Computed values

cubic ZnS
functional: HSE06
calculated minimum direct energy gap: 3.28 eV
D_calc: 4.05 g/cm^3
E_compound − E_competing phases: -604 meV per atom
lab value: band gap = 3.68 eV (zincblende, 300 K), density = 4.09 g/cm³ (α, cubic, 293 K)

Cs3Tl(SO4)2 (space group Pmn2_1, #31)
functional: r2SCAN
D_calc: 4.76 g/cm^3
E_compound − E_competing phases: 3 meV per atom
energy of cohesion: 4.19 eV/atom

Sb4Te2S (space group R-3m, #166), (10-14) facet
functional: r2SCAN+D4
remark: perhaps lowered by a distortion
γ_surf: 0.45 J m-2

Ti8ON3 (space group Cmmm), (201) surface
functional: r2SCAN
WF: 3.20 eV

BaLaCuSe3 (space group Pnma, #62), (101) facet
functional: r2SCAN+rVV10
γ_surf: 0.66 J m-2

AgAlSiTe4 (space group I-4, #82)
functional: an optimally tuned hybrid with spin-orbit coupling
calculated bandgap: 1.92 eV

Ni2Co3O8 (space group C2/m)
functional: r2SCAN
D_calc: 5.85 g/cm^3
E_compound − E_competing phases: 27 meV per atom
energy of cohesion: 4.71 eV/atom
N(EF): 0.19 per eV per atom

Y6In2O (space group Fm-3m, #225)
functional: r2SCAN+rVV10
bulk modulus B0: 66 GPa

KP (space group P2_12_12_1, #19)
functional: r2SCAN
max. principal κL (300 K, BTE, r2SCAN): 1.62 W/m·K

ScAsTe (space group P4/nmm, #129), temperature: 300
functional: HSE06
remark: without scattering by electrons; metallic, and in good metals electrons carry most of the heat; the lattice part leaves out scattering by electrons, so may be too high
lattice thermal conductivity along the most conductive direction at room temperature from the Boltzmann transport equation with HSE06: 5.09 W/m·K
Tr(κL)/3 of the isotope-pure crystal at room temperature from the phonon Boltzmann equation with HSE06: 4.00 W/m·K
κ_lat (a axis, 300 K, HSE06 BTE): 5.09 W/m·K
κL along b at room temperature (BTE, HSE06): 5.09 W/m·K
c-axis lattice thermal conductivity at room temperature from the Boltzmann transport equation with HSE06: 1.66 W/m·K

Sc5HfN4 (space group C2/m, #12)
functional: r2SCAN
D_calc: 5.46 g/cm^3
E_compound − E_competing phases: 49 meV per atom
energy of cohesion: 6.28 eV/atom
N(EF): 0.33 per eV per atom

PbLa3O2 (space group I4/mmm)
functional: r2SCAN
D_calc: 7.58 g/cm^3
E_compound − E_competing phases: 7 meV per atom
energy of cohesion: 5.76 eV/atom
N(EF): 0.35 per eV per atom

TaRhGa (space group P-62m, #189)
functional: PBEsol
square-wire resistivity ρ (w = 8 nm, T = 300 K, SOC included): 51.6 μΩ cm

YCo2Ge2 (space group I4/mmm, #139), wavelength: 633, thickness: 10
functional: PBEsol
a* (redness/greenness): 1
b* component in CIE L*a*b* color space: -4
C* (CIE L*C*h): 4
flat-surface solar absorptance: 46 %
visible light transmission (VLT) at 10 nm film thickness: 36 %
hyperbolic window width ΔE: 0.00 eV

Te2O5 (space group P2_1, #4)
functional: perturbation theory (r2SCAN)
AMSET input high-frequency relative permittivity: 4.3

ScGe3Te6 (space group P2_1/m, #11)
functional: r2SCAN+rVV10
shear modulus G: 15 GPa
E: 37 GPa

InGeTe3 (space group P-31m, #162)
functional: HSE06
calculated minimum direct energy gap: 1.28 eV
calculated band-gap energy (incl. SOC): 0.87 eV

Zn2SiTe4 (space group I-4)
functional: HSE06
average volume per atom: 29.8 A^3/atom

IrVO5 (space group Pnma, #62)
functional: r2SCAN+U
D_calc: 5.01 g/cm^3
E_compound − E_competing phases: 73 meV per atom

Mg6MnO8 (space group Fm-3m)
functional: Boltzmann equation in the hybrid HSE06
remark: without scattering by spins
max/min LTC anisotropy at room temperature (DFT-HSE06 + BTE): 1.00
smallest principal value of the HSE06 BTE lattice thermal conductivity tensor at room temperature: 15.51 W/m·K
HSE06 lattice thermal conductivity κ_lat at room temperature, averaged over x, y and z: 15.51 W/m·K

kesterite Ag2ZnSiS4, (112) facet
functional: r2SCAN+rVV10
γ_surf: 0.71 J m-2

GaTiTaO6 (space group P42nm)
functional: r2SCANh
calculated bandgap: 3.26 eV

LaYO2(O2) (space group Cm)
functional: r2SCAN0
low-frequency dielectric constant: 13.2

Zr4C3O (space group C2/m)
functional: r2SCAN
average volume per atom: 12.8 A^3/atom